Computed values

* Co4 Mn1 Sb1 Sn3 Ti3 in P-43m, No. 215, double counting: fixed, bands: r2scan, kelvin: 600: r2SCAN+DMFT at 600 K with a fixed double counting (remark: with mostly assumed scattering) paramagnet's power factor at 600 K by DMFT 7.3 μW/(cm K²), paramagnet's electronic thermal conductivity at 600 K by DMFT 5.1 W/(m K)
* Ir1 Mg2 O6 Tc1 in Pc, No. 7, u: 4.0, double counting: following, bands: r2scan, kelvin: 600: r2SCAN+DMFT at 600 K with U = 4 eV (remark: with mostly assumed scattering) paramagnet's power factor at 600 K by DMFT 3.1 μW/(cm K²), paramagnet's electronic thermal conductivity at 600 K by DMFT 3.9 W/(m K)
* TaFe2Ru9Ga2Al4 in C2/m, double counting: fixed, bands: r2scan, kelvin: 600: r2SCAN+DMFT at 600 K with a fixed double counting (remark: sensitive to the assumed scattering) paramagnet's power factor at 600 K by DMFT 11.0 μW/(cm K²)
* Al4 Co4 Mn1 Ru4 Sc3 in P-43m, No. 215, double counting: fixed, bands: r2scan, kelvin: 600: r2SCAN+DMFT at 600 K with a fixed double counting (remark: with mostly assumed scattering) paramagnet's power factor at 600 K by DMFT 0.5 μW/(cm K²), paramagnet's electronic thermal conductivity at 600 K by DMFT 23.8 W/(m K)
* Co1 Pt8 in I4/mmm, No. 139, double counting: fixed, bands: r2scan, kelvin: 600: r2SCAN+DMFT at 600 K with a fixed double counting (remark: with mostly assumed scattering) paramagnet's power factor at 600 K by DMFT 0.0 μW/(cm K²), paramagnet's electronic thermal conductivity at 600 K by DMFT 74.0 W/(m K)
* G-phase Ta6Co16Si7, double counting: fixed, bands: r2scan, kelvin: 600: r2SCAN+DMFT at 600 K with a fixed double counting (remark: with mostly assumed scattering) paramagnet's power factor at 600 K by DMFT 0.1 μW/(cm K²), paramagnet's electronic thermal conductivity at 600 K by DMFT 8.0 W/(m K)
* Fe8 Mn1 Sb8 Ta6 Ti1 in F-43m, No. 216, double counting: fixed, bands: r2scan, kelvin: 600: r2SCAN+DMFT at 600 K with a fixed double counting (remark: with mostly assumed scattering) paramagnet's power factor at 600 K by DMFT 23.5 μW/(cm K²), paramagnet's electronic thermal conductivity at 600 K by DMFT 2.0 W/(m K)